Formula, Symmetry, Case, observed, Method, Remark, Result
vanadium disilicide(10-12) slab, P6₂22, outer planes as cut: V/VSi/Si/Si2 at depths of 0.0/0.4/0.8/1.2 Å, -, optB88-vdW//rev-vdW-DF2, not checked against measurements, surface energy γ (at mid-range chemical potentials) 2.7 J m-2
freestanding (211)-oriented antipolar Pbca Hf₀.₅Zr₀.₅O₂ thin film with a thickness of 4 cation layers, -, "indexed on a 10.0 × 5.2 × 5.1 Å cell, Hf and Zr in alternate planes, bare", -, r²SCAN on r²SCAN+rVV10 geometries, not checked against measurements, surface energy γ (mean of both faces) 1.3 J m-2; energy with respect to the bulk monoclinic (P21/c) phase 500.8 meV per cation; energy of the parent bulk crystal relative to the bulk monoclinic (P21/c) phase 40.9 meV per cation; abs(E_vac(top face) − E_vac(bottom face)) 0.03 eV
a free-standing (100) film of 6 cation layers cut from antipolar orthorhombic (Pbca) HfO2, -, "indexed on a 10.0 × 5.2 × 5.0 Å cell, with 1 × (O replaced by 2 F) on each face per 26 Å² cell", -, one-shot HSE06 on r²SCAN+rVV10 orbitals and geometries, not checked against measurements, "surface energy γ (mean of both faces, relative to the crystal and free HF and H2O at 0 K) 0.4 J m-2; E_rel w.r.t. bulk monoclinic P21/c, HF(g) and H₂O(g) at 0 K 174.7 meV per cation; energy of the parent bulk crystal relative to the bulk monoclinic (P21/c) phase 56.9 meV per cation; total-energy change per oxygen atom of the bare film replaced by 2 F, with uptake of HF and release of H₂O (exothermic if negative) -2.506 eV; ionization energy shift with respect to the bare film (referenced to the bulk band edge, average of both faces) 1.23 eV"
Rh₂Si(011) slab, Pnma, "outer planes as cut: Rh2/Rh2/Rh2/Si2 at depths of 0.0/0.4/1.3/1.4 Å, axes: 5.5 × 3.9 × 7.4 Å", -, RPBE//rev-vdW-DF2, not checked against measurements, surface energy γ (at mid-range chemical potentials) 2.2 J m-2
free-standing (112) slab of tetragonal (P42/nmc) ZrO₂ with 8 cation layers, -, "indexed on a 3.6 × 3.6 × 5.2 Å cell, with 1 × (3 O replaced by 2 N) on each face per 37 Å² cell", -, r²SCAN on r²SCAN+rVV10 geometries, not checked against measurements; it may have no barrier to the lower form; only metastable, "surface energy γ (mean of both faces, relative to the crystal and free NH3 and H2O at 0 K) 3.6 J m-2; E_rel w.r.t. bulk monoclinic P21/c, NH₃(g) and H₂O(g) at 0 K 1105.2 meV per cation; total energy change from the clean film per replacement of 3 O by 2 N, with NH₃ uptake and H₂O release (exothermic if negative) 4.252 eV; abs(E_vac(top face) − E_vac(bottom face)) 0.18 eV"
hafnium monosilicide(201) slab, Pnma, "outer planes as cut: Hf/HfSi/Si/Si at depths of 0.0/0.6/1.2/1.5 Å, axes: 6.9 × 3.8 × 5.2 Å", -, RPBE//rev-vdW-DF2, not checked against measurements, surface energy γ 2.1 J m-2
tungsten(750) slab, Im-3m, "unreconstructed, vicinal to (110)", W (Im-3m): mean surface energy = 2.8 J/m² (crystal-vapor), LDA on rescaled PBEsol geometries, not checked against measurements, surface energy γ 3.9 J m-2
10-cation-layer rutile (P42/mnm) TiO₂(001) slab in vacuum, -, "2×2 cell, with 4 NH3 taken up on each face per 84 Å² cell", -, one-shot HSE06 on r²SCAN+rVV10 orbitals and geometries, not checked against measurements, "surface energy γ (mean of both faces, relative to the crystal and free NH3 at 0 K) 0.6 J m-2; E_ads per NH₃ on the clean slab (negative if exothermic) -0.974 eV"